Computed values

A Ta dopant on a Ga site in hexagonal InGaO3 (1 out of 6) was studied in DFT (LDA) (remark: doubtful), where its net magnetic moment of the simulation cell (spin only) equals 0.002 Bohr magnetons and its largest local spin magnetic moment μ_spin equals 0.001 Bohr magnetons.
A Te dopant on a P site in Cs2PSe5 (P-1, no. 2) (1 out of 4) was studied in DFT (LDA), where its net magnetic moment of the simulation cell (spin only) equals 1 Bohr magnetons and its largest local spin magnetic moment μ_spin equals 0.335 Bohr magnetons.
Within DFT (LDA), a neutral H interstitial in Cu2MnGeS4 (Pmn21) (32-atom cell) is found to have a net magnetic moment of the simulation cell (spin only) of 19 Bohr magnetons and a largest local spin magnetic moment μ_spin of 4.002 Bohr magnetons.
Within DFT-r2SCAN, a Ti dopant on a Ta site in KNaTa2O6 (Amm2, no. 38) (1 out of 6) is found to have a net magnetic moment of the simulation cell (spin only) of 0.990 Bohr magnetons and a largest local spin magnetic moment μ_spin of 0.114 Bohr magnetons.